First-principles data

1. monoclinic HfO2 (P21/c), Cu replacing Hf (CuHf), charge -1, spin 1, about C1 symmetry, nucleus: Hf with 7 O at 2.03 to 2.26 Å, 3.79 Å from the atom with the most spin: HSE06 hybrid DFT (remark: hardly checked against measurements for such a metal; the ground state is unsure; the isotropic part lacks core polarization) ¹⁷⁷Hf principal hyperfine coupling constant (smallest in magnitude) 12.1 MHz, intermediate-magnitude principal value of the ¹⁷⁷Hf hyperfine tensor 12.4 MHz, ¹⁷⁷Hf HFC principal value Aii (greatest in magnitude) 16.3 MHz